Simulation summary

We ran SevenNet-0 (machine-learned potential) on the point defect Co_Ir in Lu₂IrAgBi₂ (R3m) (1 out of 4) and found that its substitution energy is 0.75 eV.
We ran SevenNet-l3i5 (machine-learned potential) on lithium bismuthate (R3̄) and found that its shear modulus (Hill average) is 16.65 GPa, its Young's modulus (Hill average) is 45.93 GPa, its elastic constant C11 is 154.6 GPa, its elastic constant C12 is 73.39 GPa, its elastic constant C13 is 22.73 GPa and its elastic constant C33 is 78.64 GPa.